Calculated properties

Q: What does r2SCAN+rVV10 give for wz-Al$_{0.67}$Sc$_{0.33}$N:Mg,Si with 8.33% Mg and 8.33% Si as percentages of all cation sites (stress-free, one quasi-random Al24Sc16Si4Mg4N48 cell)?
A: The mean in-plane Born effective charge of Mg (plane normal to c) is 1.86 e, the average cc component of the Born effective charge tensor of Mg is 2.02 e, the mean in-plane Born effective charge of N (plane normal to c) is -2.75 e and the average cc component of the Born effective charge tensor of N is -2.91 e.

Q: What does r2SCAN-D4/SMD//B3LYP-D4 give for the In-O bond-breaking reaction in wet etching of In silicate (cluster model [In(OH)$_{3}$-OSi(OH)$_{3}$]⁻) by aqueous H$_{3}$PO$_{4}$ (3 further explicit waters, etchant at 1 mol/L, a path on which the metal first binds the new group) (remark: this method missed its lab check; the metal has fewer neighbors than in many solids, so may react far more easily than its film; the metal may hold too few waters; ωB97M-V's barriers on metals are below measured ones; forms with a further bridge, which can be much lower, were left out)?
A: The ΔG‡ at 25 °C (maximum rise in G from the reactants or any prior on- or off-path minimum) is 37.4 kJ mol⁻¹ and the log10 of the per-bond transition state theory rate in s⁻¹ at 25 °C in 1 M etchant is 6.2.